1. wurtzite GaN (P63mc), Mn on Ga's site next to Sn on Ga's site, net spin 3 μB at charge +2 and 4 μB at charge +1: r²SCAN + one-dimensional multiphonon theory with HSE06 coupling (remark: the pair isn't bound at some charges; such values missed their lab check badly, and real capture can be far faster) direct non-radiative multiphonon capture cross-section for holes at 300 K, defect initially in charge state +1 1e-16 cm²